Computed values

With PW91, we obtain for a (111)-oriented film of zirconium (about 10 Å thick, with Ta for the outermost Zr) a density of states within about 0.2 eV of the Fermi level of 1.728 states/eV per atom. With PBE+D3(BJ), we obtain for SbNbS$_{4}$ (space group P2/m, No. 10) a density of states within about 0.2 eV of the Fermi level of 0.197 states/eV per atom, a shear modulus (Hill average) of 29.00 GPa and a Young's modulus (Hill average) of 69.85 GPa. Experimentally, LiFeO2 (I41/amd) has an ordered moment of 4.5 μB (tetragonal, for Fe, 77 K). Calculations on gamma-lithium iron(III) oxide with PBE (remark: not the ground state) yield a density of states within about 0.2 eV of the Fermi level of 0.638 states/eV per atom, a spin polarisation near the Fermi level of -29.20 % and a largest spin moment on one atom of 3.071 μB. With PBEsol, we obtain for Cr$_{3}$NiSb$_{4}$ (space group P-3m1, No. 164) a density of states within about 0.2 eV of the Fermi level of 0.735 states/eV per atom, a spin polarisation near the Fermi level of -8.60 % and a largest spin moment on one atom of 2.724 μB. Calculations on the (100) surface of NbTiO$_{4}$ (space group Cmmm, No. 65) (13.4 Å film) with PBE yield a density of states within about 0.2 eV of the Fermi level of 0.491 states/eV per atom. With rVV10, we obtain for the (110) surface of Mo$_{2}$Cr (space group I4/mmm, No. 139) (4.3 Å film) (remark: doubtful) a density of states within about 0.2 eV of the Fermi level of 1.168 states/eV per atom. With rev-vdW-DF2, we obtain for the (001) surface of C49 hafnium disilicide (space group Cmcm, No. 63) (9.1 Å film) (remark: doubtful) a density of states within about 0.2 eV of the Fermi level of 0.297 states/eV per atom. Calculations on a sheet of NbSnS4 (space group C2/m) (2 layers) with PBE+D3(BJ) yield a density of states within about 0.2 eV of the Fermi level of 0.440 states/eV per atom. With PBEsol, we obtain for the (010) surface of PdNiSi$_{2}$ (space group P2$_{1}$/m, No. 11) (6.8 Å film) a density of states within about 0.2 eV of the Fermi level of 0.401 states/eV per atom. Calculations on Ni3Al4 (space group C2/m) with PBE yield a density of states within about 0.2 eV of the Fermi level of 0.498 states/eV per atom. With PBE, we obtain for ordered Hf$_{0.5}$Zr$_{0.5}$ (space group R-3m, No. 166) a density of states within about 0.2 eV of the Fermi level of 1.528 states/eV per atom and a mean Fermi velocity of 4.408 10⁵ m/s. Calculations on Ni$_{2}$Ga$_{3}$ (space group P-3m1, No. 164) with PBEsol yield a density of states within about 0.2 eV of the Fermi level of 0.282 states/eV per atom.